DFT results

Compound  Symmetry  Functional  Remark  Result
PbGeSi4N8  F-43m  DFT (PBEsol)  -  min. optical phonon freq. at Γ (imag. as negative) 167.0 cm-1; ⟨ε∞⟩ 6.740; static refractive index n(0) averaged over directions 2.596; optical birefringence (extraordinary minus ordinary) 0.000
HfZrGe2O8  Cm  r2SCAN+D3(BJ)-ATM  doubtful  electron effective mass m* 0.92 m_e
rhombohedral MgZnS2  R-3m, no. 166  DFT (PBE)  -  volume per atom 17.2 Å³ per atom
orthorhombic Pb3ZrTi2O9  Cmm2, no. 35  DFT (PBE)  doubtful  electron effective mass m* 1.14 m_e